Computed values

Task: estimate the r2SCAN+U result for MoO2F (space group Cm).
Answer: ΔH_f -2.20 eV per atom